Formula; Symmetry; Case; Functional; Result
cobalt gallium oxide CoGa2O4; Fd-3m; -1% [110] uniaxial strain; PBE; "highest spin magnetic moment among all atomic sites 2.537 Bohr magnetons; strain energy 0.738 meV/atom; σ_uniaxial (tensile > 0) -2.038 GPa"
zirconium titanium silicide ZrTiSi4; C2/m; -; PBEsol; "lattice parameter along the a axis 13.97 Å; b lattice parameter 3.604 Å; lattice parameter c 7.215 Å; mass density 4.596 g/cm³; average nearest-neighbor distance ⟨d_NN⟩ 2.511 Å; cell angle beta (conventional cell) 90.08 deg"
Ru2AsO; Pmm2; -; PBEsol; "electronic DOS in a window of about ±0.2 eV centered on the Fermi energy 1.122 states/eV per atom; Fermi velocity averaged over the Fermi surface 2.251 10⁵ m/s"
HfVSSe3; Pm; -; PBE; "electronic DOS in a window of about ±0.2 eV centered on the Fermi energy 0.459 states/eV per atom; spin polarization near E_F 74.92 %; highest spin magnetic moment among all atomic sites 1.242 Bohr magnetons"
intermetallic NbWMo3; Fmm2; biaxial ε_∥ = -1%, (001) plane; MACE-MPA-0 (machine-learned potential); V/N 16.0 A^3/atom
Pb4S3Se; R-3m; -1.6% [0001] uniaxial strain; PET-MAD-S 1.6 (machine-learned potential); lowest zone-center optical phonon frequency (negative if imaginary) 34.44 cm^-1
intermetallic Pt2Pb7Sn; Cm; biaxial ε_∥ = +0.5%, (001) plane; PET-OMAD-S (machine-learned potential); "strain energy 0.319 meV/atom; ⟨σ_∥⟩ (tension positive) 0.374 GPa"
NiLa2SiTe6; P4/mmm; -; PBEsol; formation energy -0.54 eV/atom